At the ωB97X-D3(BJ) level, gaseous Y(NHMe)3⁺ (doublet, cation of: tris(methylamido)yttrium) shows a shortest Y-N distance (center to ligand) of 2.080 Å, a longest Y-N distance (center to ligand) of 2.421 Å, a smallest N-Y-N angle of 101 degrees and a largest N-Y-N angle of 120 degrees.